Computed values

- clean TiN(100) vs. a-SiO2 with 4.1 OH/nm², initial uptake of tricarbonyl(trimethylenemethane)ruthenium after the inhibitor benzenethiol (100 Pa; a full layer wherever it stays), precursor at 10 Pa: transition-state theory on rev-vdW-DF2//r²SCAN+rVV10 (no better than guessing on published processes) (remark: this method missed its lab check on sticking probabilities; first steps on ideal surfaces, not a film's selectivity; one patch of a glass that a learned potential made; the limits are for a further step that takes 1 s or no time; the reference surface relaxed to a lower form; the slab has a lower form; this approach missed its lab check on selectivity; uptake on TiN(100) is rough) lower limit of log10(uptake rate on TiN(100) / uptake rate on SiO2) at 150 °C -11.0, lower limit of log10(uptake rate on TiN(100) / uptake rate on SiO2) at 250 °C -9.3, lower limit of log10(uptake rate on TiN(100) / uptake rate on SiO2) at 350 °C -7.9, upper bound of the log10 uptake-rate ratio of TiN(100) to SiO2 at 150 °C -7.1, upper bound of the log10 uptake-rate ratio of TiN(100) to SiO2 at 250 °C -3.8, upper bound of the log10 uptake-rate ratio of TiN(100) to SiO2 at 350 °C -1.2